ordered In₀.₅Ga₀.₅Se₀.₅Te₀.₅ (space group No. 164) by PBE+D3(BJ) => formation energy -0.33 eV/atom
SnTaS₂Se₂ (space group No. 156), (0001) biaxial strain, ε = -2.4% by optB88-vdW => volume 22.5 Å³/atom
ordered Cd₀.₅Zn₀.₅O (space group No. 156), (0001) in-plane biaxial strain of -1.5%, no out-of-plane cell relaxation by DFT-PBEsol => mean distance to the nearest neighbour 2.032 Å, shortest distance from Cd to its first shell of neighbours 2.146 Å, longest distance from Cd to its first shell of neighbours 2.180 Å
NbWAl (space group P-6m2) by DFT-PBE => density of states at the Fermi level 0.676 states/eV per atom, mean Fermi velocity 4.399 10⁵ m/s
TiSi2C2Sn (space group P3m1), at 4 GPa by DFT-PBEsol => volume 13.8 Å³/atom
AlAgLa₂ (space group No. 123), at a pressure of 6 GPa by DFT-r2SCAN (remark: doubtful: the average over energy may be far from the value at the Fermi level itself, and can even change the other way) => density of states within about 0.2 eV of the Fermi level 0.750 states/eV per atom
ordered Cs₀.₅Rb₀.₅F (space group No. 123) by DFT-PBEsol => lattice constant a 4.108 Å, lattice constant c 5.801 Å, density 4.348 g/cm³, mean distance to the nearest neighbour 2.901 Å
InSc₄YN₆ (space group No. 38), (001) biaxial strain, ε = -1.2% by MACE-MPA-0 (machine-learned potential) => volume 14.1 Å³/atom
Ge₂CO₂ (space group No. 119), (001) in-plane biaxial strain of +1%, no out-of-plane cell relaxation by PBE+D3 => lowest optical phonon at the zone centre (negative if imaginary) 167.7 cm⁻¹
barium titanate (space group No. 38), (100) biaxial strain, ε = -1.2% by DFT-HSE06 => calculated band gap 3.70 eV [experiment: BaTiO3 (P4mm): band gap = 3.3 eV (n-type)]
BeZnSeTe (space group P3m1) by PET-MAD-S 1.6 (machine-learned potential) => shear modulus (Hill average) 31.06 GPa, Young's modulus (Hill average) 78.60 GPa, elastic constant C11 93.14 GPa, elastic constant C12 36.20 GPa, elastic constant C13 29.06 GPa, elastic constant C33 130.4 GPa
ordered Ge₀.₅Sn₀.₅O₂ (space group No. 65), in the unit cell of GeTiO₄ by DFT-PBE => mean distance to the nearest neighbour 1.900 Å, mean distance from the Sn site to its 6 nearest neighbours 2.017 Å
Sr3HfTi2O9 (space group P4/mmm), at 16 GPa by DFT-PBE => calculated band gap 2.00 eV
Pd₃Fe₂ (space group No. 139) by PET-OMat-S (machine-learned potential) => formation energy -0.03 eV/atom
NiPt₃Ge₂Si₂ (space group No. 6), +3.6% strain along the [010] axis, no transverse cell relaxation by DFT-PBE => mean distance to the nearest neighbour 2.436 Å, shortest distance from Ni to its first shell of neighbours 2.446 Å, longest distance from Ni to its first shell of neighbours 3.027 Å
Zn₆CdO₇ (space group No. 44), (010) in-plane biaxial strain of +2.4%, no out-of-plane cell relaxation by DFT-PBEsol (remark: doubtful: the gap is so narrow that the bands may be inverted) => hole mass (harmonic mean over directions) 0.186 m_e
orthorhombic calcium hafnate, (100) biaxial strain, ε = +1.5% by DFT (LDA) => electron effective mass 0.78 m_e
CoFe₂Mn (space group No. 65), (100) biaxial strain, ε = +4.5% by PET-OMat-S (machine-learned potential) => volume 11.8 Å³/atom
GeHf₂N₄ (space group No. 11), at a pressure of 5 GPa by DFT-PBEsol => volume 14.0 Å³/atom
AgLi₅O₂S (space group No. 123), uniaxially strained by +0.75% along [100] by optB88-vdW (remark: doubtful) => hole mass (harmonic mean over directions) 1.208 m_e
C15 NbCo2 (space group Fd-3m), +1% biaxial strain in the (001) plane by DFT-PBE => calculated band gap 0.00 eV [experiment: unstrained NbCo2 (MgCu2 type, Fd-3m): band gap = 0 eV (a metal, no gap)]
Al₂ScIn₃N₆ (space group No. 157) by PET-MAD-S 1.6 (machine-learned potential) => volume 13.5 Å³/atom
Ta₂YCs₂O₈ (space group No. 123) by DFT-PBE => volume 17.8 Å³/atom
WZrC (space group No. 46) by DFT-PBEsol => volume 13.1 Å³/atom